Computed values

Calculations on the (001) surface of BaGdFe2O5 in Pmma (ending in half a plane of Ba2O2 over Fe) with r2SCAN+U yield a calculated band gap at the surface of 1.32 eV. Calculations on the (101) surface of NdZnAsO in P4/nmm (ending in Nd over ZnO) with DFT-r2SCAN (remark: 4f levels left out) yield a calculated band gap at the surface of 1.20 eV. With DFT-r2SCAN, we obtain for the (11-1) surface of RbSO2F in P21/m (ending in O over SF) a calculated band gap at the surface of 4.63 eV. With DFT-r2SCAN, we obtain for the (001) surface of Na4UO5 (sodium uranium oxide) in I4/m, tetragonal (outermost layer Na4UO5, subsurface Na4UO5) a calculated band gap at the surface of 2.16 eV. With DFT-r2SCAN, we obtain for K4P2S6·4H2O (001) in P21/c, monoclinic (outermost layer 2 H, subsurface SO and S) a calculated band gap at the surface of 3.21 eV. Calculations on the (100) surface of EuCl2 in Pnma (ending in Cl over Cl) with r2SCAN+rVV10 yield a calculated band gap at the surface of 0.82 eV. With DFT-r2SCAN, we obtain for the (10-1) surface of Sr2GdRuO6 (strontium gadolinium ruthenium oxide) in P21/c, monoclinic (outermost layer O, subsurface O and O) a calculated band gap at the surface of 0.93 eV. Calculations on the (101) surface of PbGaO(BO3) in Pnma, orthorhombic (outermost layer O, subsurface B, Pb, 2 O, Pb and O) with DFT-r2SCAN yield a calculated band gap at the surface of 2.02 eV. Calculations on the (001) surface of Ge4SeS3 in P-1 (ending in 2 Ge over 2 S) with r2SCAN+rVV10 yield a calculated band gap at the surface of 1.24 eV. With DFT-r2SCAN, we obtain for the (100) surface of La4Cu3MoO12 (lanthanum copper molybdenum oxide) in P21/m, monoclinic (outermost layer O, subsurface Cu, MoO4 and 2 O) a calculated band gap at the surface of 0.69 eV. With r2SCAN+rVV10, we obtain for the (10-10) surface of CaAgSb (calcium silver antimonide) in P63mc, hexagonal (outermost layer AgSb, subsurface 2 Ca) a calculated band gap at the surface of 0.16 eV. With r2SCAN+rVV10, we obtain for α-HgI2 (001) in P42/nmc, tetragonal (outermost layer I, subsurface Hg) a calculated band gap at the surface of 1.46 eV. Calculations on Ba2ZnB6O12 (001) in P-1, triclinic (outermost layer Zn, subsurface O) with DFT-r2SCAN yield a calculated band gap at the surface of 4.84 eV. Calculations on NiSeO3 (001) in Pnma, orthorhombic (outermost layer O, subsurface 2 O) with r2SCAN+U yield a calculated band gap at the surface of 3.11 eV. Calculations on the (10-1) surface of SrP7 (strontium phosphide) in P21/c, monoclinic (outermost layer Sr, subsurface P) with DFT-r2SCAN yield a calculated band gap at the surface of 0.00 eV. With DFT-r2SCAN, we obtain for the (001) surface of Mg2Ta2O7 (magnesium tantalum oxide) in P-1, triclinic (outermost layer half a layer of O, subsurface O and Mg) a calculated band gap at the surface of 3.99 eV. With DFT-r2SCAN, we obtain for marcasite-type RuP2 (101) in Pnnm, orthorhombic (outermost layer P, subsurface Ru) a calculated band gap at the surface of 0.00 eV. Calculations on the (103) surface of Y2Se3 (yttrium selenide) in Fddd, orthorhombic (outermost layer Y2Se3, subsurface Y2Se3) with r2SCAN+rVV10 yield a calculated band gap at the surface of 1.64 eV. With r2SCAN+rVV10, we obtain for the (011) surface of SrGa2Se4 (strontium gallium selenide) in Cccm, orthorhombic (outermost layer 2 Se, subsurface Ga) a calculated band gap at the surface of 2.18 eV. With DFT-r2SCAN, we obtain for the (100) surface of K3NdV2O8 in P21/m (ending in half a plane of K over O) (remark: 4f levels left out) a calculated band gap at the surface of 4.04 eV. Calculations on BaGaSbO5 (100) in C2/c, monoclinic (outermost layer O, subsurface O and BaGaSbO) with DFT-r2SCAN yield a calculated band gap at the surface of 1.55 eV. With DFT-r2SCAN, we obtain for the (010) surface of Ba3Ga10GeO20 in C2/m (ending in 2 O over 2 Ga) a calculated band gap at the surface of 2.89 eV. With r2SCAN+rVV10, we obtain for the (100) surface of SrSnS2 (strontium tin sulfide) in P21/c, monoclinic (outermost layer S, subsurface Sn and S) a calculated band gap at the surface of 1.27 eV. With r2SCAN+rVV10, we obtain for DySI (013) in Pmmn, orthorhombic (outermost layer I, subsurface S and Dy) (remark: 4f levels left out) a calculated band gap at the surface of 2.93 eV.